{"formula": "SnY5", "sg": "#65", "xc": "r²SCAN", "zz component of the Sn electric-field-gradient tensor in its principal axis system [×10²¹ V/m²]": -2.92, "quadrupole asymmetry parameter for tin": 0.82}
{"formula": "K2AmCl6", "sg": "P21/c", "xc": "r2SCAN+rVV10", "zz component of the K electric-field-gradient tensor in its principal axis system [×10²¹ V/m²]": 0.49, "quadrupole asymmetry parameter for potassium": 0.67, "absolute value of eQV_zz/h at the potassium nucleus [MHz]": 0.712, "highest ν_NQR(K) [MHz]": 0.382}